Within r2SCAN+rVV10, C11H13N5NiOS4 (space group P21) is found to have an electron band mass of 5.00 mₑ.